Calculated properties

r2SCAN+rVV10 run on trigonal Sn3As2Te6 (P-3) finished: formation energy per atom = -0.06 eV per atom
r2SCAN meta-GGA run on orthorhombic Sc5ZrIn2 (Pbam) finished: formation energy per atom = -0.34 eV per atom
r2SCAN meta-GGA run on orthorhombic Mg2CrGa3 (Cmcm) finished: formation energy per atom = -0.19 eV per atom
r2SCAN meta-GGA run on monoclinic Ni2Ir (C2/m) finished: formation energy per atom = 0.04 eV per atom
r2SCAN meta-GGA run on orthorhombic Na2SiP2 (Ibam) finished: formation energy per atom = -0.53 eV per atom
r2SCAN meta-GGA run on La4YMg5 (P4/mmm) finished: formation energy per atom = -0.12 eV per atom
r2SCAN+rVV10 run on tetragonal SrAuSb (I41md) finished: formation energy per atom = -0.93 eV per atom
r2SCAN meta-GGA run on tetragonal Sc3Pd2In (P4/mmm) finished: formation energy per atom = -0.79 eV per atom
r2SCAN+rVV10 run on Tl2NpSnS4 (P2/m) finished: formation energy per atom = -0.99 eV per atom
r2SCAN+rVV10 run on tetragonal La2MnSb4 (P-4m2) finished: formation energy per atom = -0.92 eV per atom
r2SCAN meta-GGA run on Ti2Pt2Au (P4/mbm) finished: formation energy per atom = -0.82 eV per atom
r2SCAN+rVV10 run on monoclinic CsAg2ClF2 (P21/m) finished: formation energy per atom = -1.50 eV per atom
r2SCAN meta-GGA run on monoclinic PuSeF (P21/m) finished: formation energy per atom = -2.91 eV per atom
r2SCAN meta-GGA run on tetragonal BaPdCuGa2 (P4/nmm) finished: formation energy per atom = -0.47 eV per atom
r2SCAN meta-GGA run on monoclinic Y3Pt4Ga7 (C2/m) finished: formation energy per atom = -0.96 eV per atom
r2SCAN meta-GGA run on Ti3TaCo2 (P4/mmm) finished: formation energy per atom = -0.25 eV per atom
r2SCAN meta-GGA run on Zr2IrPdCu2Al2 (P-4m2) finished: formation energy per atom = -0.65 eV per atom
r2SCAN+rVV10 run on trigonal SmYGeBr2 (P3m1) finished: formation energy per atom = -1.69 eV per atom
r2SCAN meta-GGA run on cubic ScNiPdSn (F-43m) finished: formation energy per atom = -0.68 eV per atom
r2SCAN meta-GGA run on PaTaO5 (C2/c) finished: formation energy per atom = -3.49 eV per atom
r2SCAN meta-GGA run on hexagonal Sc6CoAs2 (P-62m) finished: formation energy per atom = -0.80 eV per atom
r2SCAN meta-GGA run on tetragonal Rh14ZnAl (P4/mmm) finished: formation energy per atom = -0.17 eV per atom
r2SCAN meta-GGA run on monoclinic YScW2C3 (Cm) finished: formation energy per atom = -0.44 eV per atom
r2SCAN meta-GGA run on tetragonal HfFeCoB2 (I-4m2) finished: formation energy per atom = -0.55 eV per atom